First-principles data

Crystal  Space group  System  Method  Calculated band gap Eg [eV]
Ruddlesden-Popper HfSr2O4  I4/mmm  +0.8% biaxial strain parallel to (100)  HSE06@PBE  5.28